DFT results

With DFT-r2SCAN, we obtain for CaF2-type CoSi2 an energy of the cheapest swap of two unlike atoms of 2.63 eV.
With DFT-r2SCAN, we obtain for LaMgSi (Pnma) (elements: metals) an energy of the cheapest swap of two unlike atoms of 1.71 eV.
Calculations on AgZn2InTe4 (I-4) (elements: metals) with DFT-r2SCAN yield an energy of the cheapest swap of two unlike atoms of 0.20 eV.
With DFT-r2SCAN, we obtain for Fe5Ni3 (P4/mmm) (elements: metals) an energy of the cheapest swap of two unlike atoms of -0.23 eV.
With DFT-r2SCAN, we obtain for As4BaMn4Na (Cmmm) an energy of the cheapest swap of two unlike atoms of 0.14 eV.
With DFT-r2SCAN, we obtain for AlCo3Fe2 (P-3m1) (elements: metals) an energy of the cheapest swap of two unlike atoms of 0.16 eV.
Calculations on BiSb3Se6 (P2_1/m) with r2SCAN+rVV10 yield an energy of the cheapest swap of two unlike atoms of -0.05 eV.
With DFT-r2SCAN, we obtain for Ca2GaGeN (P2_1/m) an energy of the cheapest swap of two unlike atoms of 0.86 eV.
With r2SCAN+rVV10, we obtain for NaRb8 (I4/mmm) an energy of the cheapest swap of two unlike atoms of 0.43 eV.
With DFT-r2SCAN, we obtain for LaMg2Pd (Cmcm) an energy of the cheapest swap of two unlike atoms of 1.44 eV.
With r2SCAN+U, we obtain for B-site ordered inverse spinel Fe2NiO4 (P4_122) (elements: metals) an energy of the cheapest swap of two unlike atoms of 0.17 eV.
Calculations on Ga2Te5 (I4/m) with r2SCAN+rVV10 yield an energy of the cheapest swap of two unlike atoms of 2.62 eV.
Calculations on Hf2Mo3Si4 (Pnma) with DFT-r2SCAN yield an energy of the cheapest swap of two unlike atoms of 1.25 eV.
With DFT-r2SCAN, we obtain for AlFe3Si2 (P-3m1) (elements: metals) an energy of the cheapest swap of two unlike atoms of 0.06 eV.
With r2SCAN+rVV10, we obtain for Ba2Sb2Zn (Ibam) (remark: another defect is cheaper) an energy of the cheapest swap of two unlike atoms of 3.41 eV.
Calculations on Th3BSe2 (C2/m) with r2SCAN+rVV10 yield an energy of the cheapest swap of two unlike atoms of 8.20 eV.
Calculations on Mn2Zn5 (C2/c) with DFT-r2SCAN yield an energy of the cheapest swap of two unlike atoms of 0.03 eV.
With DFT-r2SCAN, we obtain for Cu2PbS4Si (P3_221) an energy of the cheapest swap of two unlike atoms of 1.30 eV.
With DFT-r2SCAN, we obtain for Hf8RuTe6 (Pmmn) an energy of the cheapest swap of two unlike atoms of 2.15 eV.
Calculations on quaternary Heusler MnCoNiSn (F-43m) with r2SCAN+rVV10 yield an energy of the cheapest swap of two unlike atoms of 0.03 eV.
Calculations on MgNZr6 (P-1) with DFT-r2SCAN yield an energy of the cheapest swap of two unlike atoms of 0.42 eV.
With DFT-r2SCAN, we obtain for Fe5Pd7 (C2/m) an energy of the cheapest swap of two unlike atoms of -0.05 eV.
Calculations on WFeB (Pnma) with DFT-r2SCAN yield an energy of the cheapest swap of two unlike atoms of 2.02 eV.
Calculations on η-carbide CMn3W3 with DFT-r2SCAN yield an energy of the cheapest swap of two unlike atoms of 0.60 eV.